DFT results

At the r2SCAN+rVV10 level, a single Ni adatom on 3% biaxially tensile-strained Au(111) (remark: functionals disagree on its spin) shows a nearest-neighbor Au distance at the lowest-energy site of 2.46 Å, a had at the global-minimum site (zero at the clean surface's outermost atom) of 1.53 Å, a Bader charge in the ground-state adsorption site of 0.40 e, an absolute Hirshfeld spin moment of the adatom at its most stable site of 1.11 Bohr magnetons and a hcp−fcc hollow-site energy difference of 0.062 eV.